Calculated properties

the gas-phase dissociative electron attachment e⁻ + Pt(CO)2(CNMe) → Pt(CO)(CNMe)⁻ + CO (CNMe: methyl isocyanide) was studied in r2SCAN-D4//ωB97X-D3(BJ) (remark: not checked against measurements), where its thermochemical threshold energy at 0 K equals 0.26 eV.